PBE+D3(BJ) run on In4Se3S (space group P3m1), -0.5% uniaxial strain along [1-100] finished: avg. transverse strain εT = 0.134 %
DFT-PBEsol run on scandium oxide (Sc2O3) (space group R-3c), under uniaxial strain of -2% in the [0001] direction finished: avg. transverse strain εT = 0.488 %
DFT-PBE run on SrPbTi2O6 (space group P4/mmm), under uniaxial strain of -1% in the [001] direction finished: avg. transverse strain εT = 0.275 %
DFT-PBE run on ordered Mg0.25Cd0.25Zn0.5O (space group P3m1), under uniaxial strain of -2% in the [11-20] direction finished: avg. transverse strain εT = 0.663 %
DFT-r2SCAN run on Mg2ZnO3 (space group P-3m1), under uniaxial strain of +0.8% in the [1-100] direction finished: avg. transverse strain εT = -0.176 %
DFT-PBEsol run on AgAuSn (space group I4/mmm), under uniaxial strain of -1.5% in the [110] direction finished: avg. transverse strain εT = 0.611 %
DFT-PBEsol run on PbLaScO4 (space group I4mm), under uniaxial strain of +1.5% in the [001] direction finished: avg. transverse strain εT = -0.621 %
DFT-PBEsol run on RbBe2BO3F2 (space group R32), under uniaxial strain of -3% in the [0001] direction finished: avg. transverse strain εT = 0.233 %
DFT-PBEsol run on SnSi7C8 (space group P3m1), -2% uniaxial strain along [0001] finished: avg. transverse strain εT = 0.240 %
DFT-PBEsol run on W6AlSiC4 (space group P-6m2), under uniaxial strain of -2% in the [1-100] direction finished: avg. transverse strain εT = 0.658 %
DFT-PBEsol run on PbSn4S5 (space group I4/mmm), under uniaxial strain of -1% in the [110] direction finished: avg. transverse strain εT = 0.087 %
DFT-PBEsol run on ordered SrHf0.5Ti0.5O3 (space group P4/mmm), under uniaxial strain of +1% in the [110] direction finished: avg. transverse strain εT = -0.196 %